compound	symmetry	method	reflectance at 450 nm [%]	reflectance at 550 nm [%]	reflectance at 633 nm [%]	reflectance at 650 nm [%]
beta-divanadium nitride	-	DFT-r2SCAN	55	59	59	59
Ta6Nb5Pt	No. 71	DFT-r2SCAN	53	57	63	64
Mg2Rh5InSi2	P4/mbm	DFT-r2SCAN	50	55	57	57
Ca2Pd4ZnGe3	No. 115	DFT-r2SCAN	54	62	67	68
NbRhIrZn	No. 119	DFT-r2SCAN	54	53	54	55
LaPdIn5	P4/mmm	DFT-r2SCAN	63	66	70	71
YMg6Ag4	P-6m2	DFT-r2SCAN	66	64	65	67
AuSn2Te	No. 160	r2SCAN+rVV10	69	73	74	74
Sc2Pt2Si3	Cmcm	DFT-r2SCAN	46	47	50	50
MnPtCuGa	F-43m	DFT-r2SCAN	34	45	48	49
CoNiRh	Imm2	DFT-r2SCAN	67	68	69	70
Y2IrAg	No. 225	DFT-r2SCAN	38	39	44	45